DFT results

| formula | system | theory | remark | quadrupole coupling C_Q of ¹¹⁵In [MHz] |
|---|---|---|---|---|
| a-InGaZnO$_{4}$ model prepared by cooling at 3 K/ps | In atom (bonded to 4 O; to 5 O without the defect; 2.56 Å from the defect) at an O vacancy (charge 0; the missing O was bonded to 1 In, 1 Ga and 2 Zn; nearest metals Ga at 1.7 Å, Zn at 1.7 Å, In at 2.6 Å, Zn at 2.8 Å and Ga at 3.7 Å) | HSE06 on r2SCAN geometries | such values missed their lab check, which had only other elements; a learned potential made the glass | -285 |